Q: What does PBE+D3(BJ) give for the (010) surface of MgCdZn2O4 [Amm2] (4.0 Å film)?
A: The work function is 5.6 eV.

Task: estimate the PBEsol+D3(BJ) result for the (010) surface of Li2Ga [Cmcm] (4.7 Å film).
Answer: density of states within about 0.2 eV of the Fermi energy 0.662 states/eV per atom

Q: What does GGA-PBE give for the (010) facet of titanium niobium germanide (TiNbGe2) [No. 65] (7.0-Å-thick slab) (remark: doubtful: it includes the strain energy of another functional's geometry)?
A: The specific surface energy is 1.1 J/m^2.

Task: estimate the GGA-PBEsol result for the (100) facet of Y-Au compound Y3Au2 [No. 127] (8.0-Å-thick slab).
Answer: average nearest-neighbor distance ⟨dNN⟩ 2.905 Å, slab thickness d between the centres of the outermost atoms 6.285 Å and minimum distance between any two atoms 2.897 Å

Task: estimate the r²SCAN result for the Co-Pd compound Co2Pd [No. 164].
Answer: density of states within about 0.4 eV of the Fermi energy 0.894 states/eV per atom, spin polarisation of the electronic states near the Fermi level -68.66 % and maximum local spin moment 2.092 Bohr magnetons

Task: estimate the r²SCAN result for ZrTa2Nb3N6 [Cm].
Answer: density of states within about 0.4 eV of the Fermi energy 0.268 states/eV per atom

Q: What does PBE+D3(BJ) give for a sheet of ZrSnS4 [P2/m] (1 layer)?
A: The E_vac − E_VBM is 6.5 eV.

Task: estimate the GGA-PBEsol result for the Cu-Al compound Cu4Al3 [No. 12].
Answer: formation energy from the elements -0.2 eV/atom

Q: What does GGA-PBEsol give for calcium aluminum tin oxide (CaAl2SnO6) [No. 148]?
A: The ρ_calc is 4.130 g/cc, the average nearest-neighbor distance ⟨dNN⟩ is 1.955 Å, the a-axis lattice constant is 5.082 Å, the c-axis lattice parameter is 16.65 Å and the Al–neighbour distance averaged over the 3 closest atoms is 1.888 Å.

Task: estimate the GGA-PBEsol result for the (11-20) surface of Zn2SeTe [P3m1] (10.3 Å film).
Answer: electron affinity χ 3.7 eV

Q: What does r²SCAN give for face-centered cubic Au?
A: The density of states within about 0.4 eV of the Fermi energy is 0.289 states/eV per atom, the arithmetic mean of the Voigt and Reuss shear moduli is 18.65 GPa, the Young's modulus (Voigt–Reuss–Hill average) is 53.78 GPa, the elastic stiffness constant C11 is 169.6 GPa, the elastic stiffness constant C12 is 147.4 GPa and the elastic stiffness constant C44 is 26.41 GPa.
Measurements on it find a shear modulus of 27 GPa (polycrystal, pure, annealed), a Young's modulus of 78 GPa (293 K), a C11 of 192.9 GPa (single crystal), a C12 of 157 GPa (fcc) and a C44 of 42 GPa (cubic, single crystal, 296.5 K).

Task: estimate the GGA-PBEsol result for Cd substituting for Al (site 1 of 2) in Al2TaNbO8 [Cm] (1 in 6).
Answer: total spin moment ms of the cell 1 Bohr magnetons and maximum local spin moment 0.279 Bohr magnetons